tetragonal K2SrSiO4 [I-42m]
functional: PBEsol
C11: 109.7 GPa
C12: 3.03 GPa
C13: 22.89 GPa
C33: 156.8 GPa
C44: 6.47 GPa

rhombohedral KHBr2 [R-3m]
functional: vdW-DF-cx
C11: 10.08 GPa
C12: 10.72 GPa
C13: 11.31 GPa
C33: 23.84 GPa
C44: -1.71 GPa

rhombohedral SrTiBr6 [R-3m]
functional: PET-MAD-S 1.6 (machine-learned potential)
C11: 11.95 GPa
C12: 4.31 GPa
C13: 5.41 GPa
C33: 53.81 GPa
C44: 4.82 GPa

MgVGe [P4/nmm]
functional: SevenNet-l3i5 (machine-learned potential)
C11: 87.26 GPa
C12: 87.77 GPa
C13: 60.32 GPa
C33: 147.8 GPa
C44: 16.88 GPa

tetragonal TiMo2Pt2Al3 [P4mm]
functional: MACE-MPA-0 (machine-learned potential)
C11: 156.7 GPa
C12: 172.7 GPa
C13: 155.1 GPa
C33: 297.1 GPa
C44: 69.15 GPa

MnNi7 [Fm-3m]
functional: HSE06
C11: 207.6 GPa
C12: 137.2 GPa
ν (Hill average): 0.463
polycrystalline longitudinal elastic wave velocity vl: 4.552 km/s
shear sound speed (polycrystalline): 1.200 km/s
ΘD (elastic): 181.6 K

trigonal P2O2S [P-3m1]
functional: MACE-MPA-0 (machine-learned potential)
remark: doubtful: it relaxed to a cell whose proportions differ from the given one's by over 8%
C11: 49.56 GPa
C12: 39.07 GPa
C13: 26.20 GPa
C33: 58.22 GPa
C44: 20.94 GPa

tetragonal Ti3Mo2Cu [P4/mmm]
functional: PET-OMat-S (machine-learned potential)
C11: 200.4 GPa
C12: 132.3 GPa
C13: 103.8 GPa
C33: 209.9 GPa
C44: -0.12 GPa

rhombohedral SbInSe3 [R3c]
functional: MACE-MPA-0 (machine-learned potential)
C11: 33.92 GPa
C12: 29.28 GPa
C13: 14.29 GPa
C33: 40.43 GPa
C44: 3.18 GPa

tetragonal AgGaGe5 [P4/mmm]
functional: MACE-MPA-0 (machine-learned potential)
C11: 63.72 GPa
C12: 56.14 GPa
C13: 56.37 GPa
C33: 67.01 GPa
C44: -7.71 GPa

tetragonal HgWO4 [I41/a]
functional: PET-OMat-S (machine-learned potential)
C11: 106.9 GPa
C12: 75.39 GPa
C13: 73.33 GPa
C33: 97.40 GPa
C44: -3.34 GPa

hexagonal MnGa2 [P6/mmm]
functional: HSE06
remark: doubtful: the cell is unstable against strain in DFT
C11: 44.31 GPa
C12: 104.4 GPa
C13: 40.38 GPa
C33: 95.23 GPa
C44: 1.71 GPa

tetragonal Y2GeMoO8 [I-4]
functional: LC-ωPBE
remark: doubtful: the cell is unstable against strain in DFT
C11: 265.0 GPa
C12: 145.5 GPa
C13: 91.76 GPa
C33: 241.2 GPa
C44: 35.29 GPa

tetragonal Ca2SiTe4 [I-42m]
functional: PET-MAD-S 1.6 (machine-learned potential)
remark: doubtful: the cell is unstable against strain in DFT
C11: 27.33 GPa
C12: 11.11 GPa
C13: 10.18 GPa
C33: 12.22 GPa
C44: -0.01 GPa

rhombohedral Cd3HgSb4P4 [R3m]
functional: MACE-MPA-0 (machine-learned potential)
C11: 48.96 GPa
C12: 21.75 GPa
C13: 11.02 GPa
C33: 18.78 GPa
C44: 0.45 GPa
maximum zone-centre vibrational frequency of the computational cell: 240.7 cm^-1

cubic AlPt [Pm-3m], on the lattice of ScPt
functional: PET-OMAD-S (machine-learned potential)
C11: 70.14 GPa
C12: 72.11 GPa
C44: 26.02 GPa

tetragonal LaNbS4 [I41/a]
functional: PBEsol
remark: doubtful: the cell is unstable against strain in DFT
C11: 91.08 GPa
C12: 55.23 GPa
C13: 45.65 GPa
C33: 77.21 GPa
C44: 10.71 GPa

cubic Cs2CuPbF6 [Fm-3m]
functional: SevenNet-l3i5 (machine-learned potential)
C11: 22.65 GPa
C12: 63.25 GPa
C44: 19.25 GPa

SrHg2As2 [R-3m]
functional: PET-MAD-S 1.6 (machine-learned potential)
remark: doubtful: the cell is unstable against strain in DFT
C11: 94.80 GPa
C12: 26.06 GPa
C13: 2.75 GPa
C33: 25.01 GPa
C44: -13.81 GPa

hexagonal LuZrZn6 [P-6m2]
functional: PBEsol
remark: doubtful: the cell is unstable against strain in DFT
C11: 88.26 GPa
C12: 134.3 GPa
C13: 67.16 GPa
C33: 187.7 GPa
C44: 46.48 GPa

rhombohedral YCuSTe [R-3m]
functional: PET-OMAD-S (machine-learned potential)
C11: 91.95 GPa
C12: 61.64 GPa
C13: 49.13 GPa
C33: 99.27 GPa
C44: -117.0 GPa

trigonal KInS2 [P3m1]
functional: PET-OMat-S (machine-learned potential)
remark: doubtful: the cell is unstable against strain in DFT
C11: 61.17 GPa
C12: 31.00 GPa
C13: 19.97 GPa
C33: 87.99 GPa
C44: -16.91 GPa

cubic LaYGaSi [F-43m]
functional: PET-OMAD-S (machine-learned potential)
C11: 64.43 GPa
C12: 69.15 GPa
C44: 34.00 GPa

InGa5BN7 [R3m]
functional: PET-OMAD-S (machine-learned potential)
remark: doubtful: the cell is unstable against strain in DFT
C11: 185.3 GPa
C12: 238.1 GPa
C13: 93.96 GPa
C33: 421.4 GPa
C44: 74.39 GPa